Calculated properties

r²SCAN gives Ag2RhMg6 in P-3m1 (remark: metallic, and in good metals electrons carry most of the heat) a bulk over shear modulus of 2.37, a longitudinal sound speed of 4.58 km/s, a transverse sound speed of 2.38 km/s, a mean sound speed of 2.66 km/s, a Debye temperature of 301 K and a minimum lattice thermal conductivity of 0.75 W/(m K). r²SCAN predicts that Sc5PSe4 in I4/m (remark: metallic, and in good metals electrons carry most of the heat) has a bulk over shear modulus of 1.68, a longitudinal sound speed of 5.66 km/s, a transverse sound speed of 3.26 km/s, a mean sound speed of 3.62 km/s, a Debye temperature of 396 K and a minimum lattice thermal conductivity of 0.91 W/(m K). r2SCAN+rVV10 gives Ba6P3O in Cmc21 (remark: metallic, and in good metals electrons carry most of the heat) a bulk over shear modulus of 2.86, a longitudinal sound speed of 3.19 km/s, a transverse sound speed of 1.56 km/s, a mean sound speed of 1.75 km/s, a Debye temperature of 157 K and a minimum lattice thermal conductivity of 0.32 W/(m K). r2SCAN+rVV10 gives C5H10N7NaO2 in P-1 a bulk over shear modulus of 2.32, a longitudinal sound speed of 4.65 km/s, a transverse sound speed of 2.44 km/s, a mean sound speed of 2.72 km/s, a Debye temperature of 389 K and a minimum lattice thermal conductivity of 1.2 W/(m K).